Simulation summary

Ta$_{5}$BSn$_{3}$ (space group P6$_{3}$/mcm) by SevenNet-0 (machine-learned potential) -> lowest optical phonon at the zone centre (negative if imaginary) 35.43 cm⁻¹
LaPd2Al2 (space group P4/nmm), +1.5% biaxial strain in the (001) plane, other dimensions held by PET-OMAD-S (machine-learned potential) -> lowest optical phonon at the zone centre (negative if imaginary) 51.58 cm⁻¹
Ti$_{2}$RuNi$_{2}$Al$_{5}$ (space group P4/mmm) by PBEsol -> lowest optical phonon at the zone centre (negative if imaginary) 94.26 cm⁻¹
C$_{6}$H$_{6}$N$_{2}$O$_{2}$Te (space group P$\bar{1}$), at 0.5 GPa by PET-OMat-S+D3(BJ) (machine-learned potential) -> lowest optical phonon at the zone centre (negative if imaginary) 50.51 cm⁻¹
Ge$_{2}$H$_{6}$O$_{2}$Te (space group Cmcm) by rVV10 -> lowest optical phonon at the zone centre (negative if imaginary) -61.34 cm⁻¹
CClN (space group Pmmn), at 3 GPa by r2SCAN+D3(BJ) -> lowest optical phonon at the zone centre (negative if imaginary) 93.19 cm⁻¹
MgCu2SiSe4 (space group I-42m) by r²SCAN -> lowest optical phonon at the zone centre (negative if imaginary) 60.81 cm⁻¹
Co4Au5 (space group I4/mmm) by EAM (force field) (remark: doubtful: it relaxed to a cell whose proportions differ from the given one's by over 8%) -> lowest optical phonon at the zone centre (negative if imaginary) 71.94 cm⁻¹
MgInF$_{5}$ (space group C2/c) by MACE-MPA-0 (machine-learned potential) -> lowest optical phonon at the zone centre (negative if imaginary) 61.48 cm⁻¹
Li$_{2}$YbErF$_{8}$ (space group I$\bar{4}$) by SevenNet-0 (machine-learned potential) -> lowest optical phonon at the zone centre (negative if imaginary) 82.58 cm⁻¹
Cd$_{2}$SbPO$_{6}$ (space group Cmcm) by PET-OMat-S (machine-learned potential) -> lowest optical phonon at the zone centre (negative if imaginary) -84.08 cm⁻¹
SnCd$_{3}$SeTe$_{3}$ (space group R3m) by PET-OMAD-S (machine-learned potential) -> lowest optical phonon at the zone centre (negative if imaginary) 10.44 cm⁻¹
ScGaMgO$_{4}$ (space group R3m) by r²SCAN -> lowest optical phonon at the zone centre (negative if imaginary) 119.6 cm⁻¹
ZnSnO$_{3}$ (space group I4/mcm) by GAM -> lowest optical phonon at the zone centre (negative if imaginary) -295.9 cm⁻¹
Sc$_{4}$IrCu$_{3}$ (space group P4/mmm) by MACE-MPA-0 (machine-learned potential) -> lowest optical phonon at the zone centre (negative if imaginary) 62.75 cm⁻¹
NbWAl$_{2}$Rh$_{2}$ (space group Imm2) by PBEsol -> lowest optical phonon at the zone centre (negative if imaginary) 25.97 cm⁻¹
NbCo$_{4}$Pt (space group F$\bar{4}$3m) by PET-OMat-S (machine-learned potential) -> lowest optical phonon at the zone centre (negative if imaginary) 99.33 cm⁻¹
PbMg$_{7}$S$_{6}$Se$_{2}$ (space group P3m1) by PBEsol -> lowest optical phonon at the zone centre (negative if imaginary) -28.62 cm⁻¹
CaCdTi4O8 (space group Amm2) by GFN1-xTB (tight binding) -> lowest optical phonon at the zone centre (negative if imaginary) -338.9 cm⁻¹
AgCd2InS4 (space group I-42m) by PBEsol -> lowest optical phonon at the zone centre (negative if imaginary) 42.53 cm⁻¹
Y$_{2}$Zn$_{2}$In (space group P4/mbm) by PET-OMAD-S (machine-learned potential) -> lowest optical phonon at the zone centre (negative if imaginary) 68.50 cm⁻¹
La$_{3}$Co$_{7}$Pd$_{2}$ (space group R$\bar{3}$m) by PET-OMat-S (machine-learned potential) -> lowest optical phonon at the zone centre (negative if imaginary) 36.07 cm⁻¹
Co$_{2}$AgSb$_{4}$ (space group R$\bar{3}$m) by PET-OMat-S (machine-learned potential) -> lowest optical phonon at the zone centre (negative if imaginary) 62.26 cm⁻¹
CaPbGe$_{2}$O$_{6}$ (space group Fm$\bar{3}$m) by MACE-MPA-0 (machine-learned potential) -> lowest optical phonon at the zone centre (negative if imaginary) -160.1 cm⁻¹
LuInCl$_{6}$ (space group C2/c) by MACE-MPA-0+D3(BJ) (machine-learned potential) -> lowest optical phonon at the zone centre (negative if imaginary) 34.71 cm⁻¹
SmAgO3 (space group Pm-3m) by PET-OMat-S (machine-learned potential) -> lowest optical phonon at the zone centre (negative if imaginary) -172.9 cm⁻¹
TiCo$_{4}$Pt (space group F$\bar{4}$3m) by SevenNet-l3i5 (machine-learned potential) -> lowest optical phonon at the zone centre (negative if imaginary) -89.61 cm⁻¹
CoRhAs2 (space group Pmn21) by PBEsol -> lowest optical phonon at the zone centre (negative if imaginary) 95.31 cm⁻¹
Ir$_{7}$Sb (space group Fm$\bar{3}$m) by PET-OMat-S (machine-learned potential) -> lowest optical phonon at the zone centre (negative if imaginary) 70.79 cm⁻¹
Hf$_{4}$TaN$_{4}$ (space group I4/m) by PET-MAD-S 1.6 (machine-learned potential) -> lowest optical phonon at the zone centre (negative if imaginary) 111.1 cm⁻¹
Ti2VPtN (space group P4/mmm) by PET-OMAD-S (machine-learned potential) -> lowest optical phonon at the zone centre (negative if imaginary) 132.9 cm⁻¹
Ni$_{6}$Al$_{5}$Ge (space group Cmmm) by PBEsol -> lowest optical phonon at the zone centre (negative if imaginary) 82.50 cm⁻¹